1. Hf substituting for Zr at the 180° domain wall on (010) in ferroelectric orthorhombic (Pca2_1) Hf0.5Zr0.5O2, wall propagation with O ions staying in their original cation tetrahedra, tetragonal pattern conserved, in-register polar layers, layer-by-layer cation alternation along the c axis, defect in charge state 0 at (0.5, 0, 0.5) of the nonpolar parent phase's cell, 1 defect per 53 Å² of domain wall: PBEsol on r2SCAN+rVV10 geometries (remark: not checked against measurements) barrier for the wall to step through the defect (easier direction) 0.149 eV, barrier for the wall to step through the defect (harder direction) 0.173 eV, highest overall climb for the wall to pass the defect (easier direction) 0.175 eV, highest overall climb for the wall to pass the defect (harder direction) 0.176 eV, barrier for the same area of wall without the defect 0.127 eV